Calculated properties

monoclinic hafnia, copper replacing hafnium by r²SCAN with HSE06 band edges (remark: less sure for a partly filled d or f shell; the host's gap may be too narrow; this method missed its lab check) => (-2/-3) thermodynamic transition level above the valence band edge 4.06 eV, (-2/-3) thermodynamic transition level below the conduction band edge 1.62 eV
3C-silicon carbide, lithium replacing silicon by DFT-HSE06 => (+1/0) thermodynamic transition level above the valence band edge 0.36 eV, donor ionization energy (+1/0) 1.87 eV, acceptor ionization energy (0/-1) 1.22 eV, (0/-1) thermodynamic transition level below the conduction band edge 1.01 eV, (-1/-2) thermodynamic transition level above the valence band edge 1.69 eV, (-1/-2) thermodynamic transition level below the conduction band edge 0.54 eV